Calculated properties

niobium silicide Nb5Si3 (No. 140), (100) slab, terminated by Nb over Si
functional: r²SCAN
WF: 4.29 eV

VFeSb (F-43m), (100) surface, ending in half a plane of Fe over VSb
functional: r²SCAN
WF: 3.59 eV

scandium rhodium carbide ScRh3C (No. 221), (111) slab, terminated by C over ScRh3
functional: r²SCAN
WF: 4.85 eV

Y6RhSb2 (P-62m), (10-10) surface, ending in Y over Sb
functional: r2SCAN+rVV10
WF: 3.20 eV

zirconium titanium palladium arsenide Zr2TiPd4As4 (No. 6), (10-1) slab, terminated by half a layer of As over Pd, Pd, As and Pd
functional: r²SCAN
WF: 4.76 eV

Ni2TiIn intermetallic (No. 225), (111) slab, terminated by half a layer of Ni over In
functional: r²SCAN
WF: 4.02 eV

TbCu4Au intermetallic (No. 216), (111) slab, terminated by 3 Cu over Au
functional: r²SCAN
WF: 4.25 eV

Mo5Al22 (Fdd2), (100) surface, ending in Al over MoAl
functional: r²SCAN
WF: 4.10 eV